Computed values

Si(001)-(2×1) surface covered with adsorbed chlorine, band of the antisymmetric Ge-H stretch of GeH3 bonded to Ge (2 modes per cell) at the reacting site after the step GeH4(g) + Cl* → GeH3* + HCl(g) (at a surface Ge atom next to Si), in-plane cell area of 2.4 nm²; rev-vdW-DF2 (remark: not checked against measurements; the product may have lower forms); integrated IR absorption intensity per cell, polarised along the surface normal 0.8 km/mol
amorphous SiO2 with 4.1 OH per nm², band of the bend of CH bonded to two C and Hf (the 5th highest in wavenumber of 6 such; 2 modes per cell) at the reacting site after the step O-H* + O-Hf(C5H5)(NMe2)2* → (O)2Hf(C5H5)(NMe2)* + HNMe2 (earlier: HfCp(NMe2)3 binds at O-H and loses NMe2 as HNMe2), 1.5 nm² cell; DFT (PBEsol) (remark: not checked against measurements; one small patch, and a learned potential made the glass; the product may have lower forms; rough, from few k-points); in-plane IR intensity per cell (x + y) 4.3 km/mol